Calculated properties

- orthorhombic ZnCd3Se4 (Amm2, no. 38): DFT (PBEsol) ΔH_f -0.58 eV atom⁻¹
- hexagonal W2TaN3 (P63mc, no. 186): SCAN (remark: doubtful: it includes the strain energy of another functional's geometry) ΔH_f -0.27 eV atom⁻¹
- Sc4IrPd3 (P4/mmm): DFT (PBEsol) ΔH_f -0.93 eV atom⁻¹
- triclinic manganese thiochromite (P-1, no. 2): vdW-DF2 (remark: doubtful: it includes the strain energy of another functional's geometry) ΔH_f -0.73 eV atom⁻¹
- Al2BP2As (I-4m2): DFT (PBEsol) ΔH_f -0.22 eV atom⁻¹
- tetragonal AuIn2Ag (I4mm, no. 107): optB88-vdW (remark: doubtful: it includes the strain energy of another functional's geometry) ΔH_f -0.03 eV atom⁻¹
- MnPd2 (C2/m): BLYP (remark: not the ground state; doubtful: it includes the strain energy of another functional's geometry) ΔH_f -0.22 eV atom⁻¹
- trigonal Cu2YCaGe2 (P-3m1, no. 164): PET-OMat-S (machine-learned potential) ΔH_f -0.59 eV atom⁻¹
- monoclinic LiCsO2Cl (Cm, no. 8): WC (remark: doubtful: it includes the strain energy of another functional's geometry) ΔH_f -1.20 eV atom⁻¹
- orthorhombic Pt4VMnMo2 (Cmmm, no. 65): DFT (PBEsol) ΔH_f -0.36 eV atom⁻¹
- tetragonal Zn3YMg2 (P4/mmm, no. 123): DFT (LDA) ΔH_f -0.20 eV atom⁻¹
- MgCdHg3S5 (R3m): BLYP ΔH_f -0.62 eV atom⁻¹
- tetragonal CdPtMg2Sr (I4mm, no. 107): DFT (r2SCAN) ΔH_f -0.54 eV atom⁻¹
- orthorhombic PtIrNiNb (Pmmm, no. 47): AM05 ΔH_f -0.48 eV atom⁻¹
- tetragonal Ni8CrV (P4/m, no. 83): DFT (PBEsol) ΔH_f -0.11 eV atom⁻¹
- orthorhombic Al2V6C (Immm, no. 71): DFT (r2SCAN) ΔH_f -0.33 eV atom⁻¹
- Ir4S3OCl4 (P3m1): hybrid DFT (HSE06) (remark: doubtful: it includes the strain energy of another functional's geometry) ΔH_f -0.46 eV atom⁻¹
- trigonal InZn3LaBa (P3m1, no. 156): DFT (PBEsol) ΔH_f -0.34 eV atom⁻¹
- cubic InPdRuAl (F-43m, no. 216): MS2 (remark: doubtful: it includes the strain energy of another functional's geometry) ΔH_f -0.47 eV atom⁻¹
- monoclinic In3Hg3AsP2Se3 (Cm, no. 8): AM05 (remark: doubtful: it includes the strain energy of another functional's geometry) ΔH_f -0.24 eV atom⁻¹
- Fe2CuAl3 (P4/mmm): PET-OMat-S (machine-learned potential) ΔH_f -0.32 eV atom⁻¹
- tetragonal AlGaSrS4 (P4/nbm, no. 125): hybrid DFT (HSE06) ΔH_f -1.47 eV atom⁻¹
- cubic PbSnSr6NF (F-43m, no. 216): MS2 (remark: doubtful: it includes the strain energy of another functional's geometry) ΔH_f -1.18 eV atom⁻¹
- cubic PtNiMnSc (F-43m, no. 216): MACE-MPA-0 (machine-learned potential) ΔH_f -0.56 eV atom⁻¹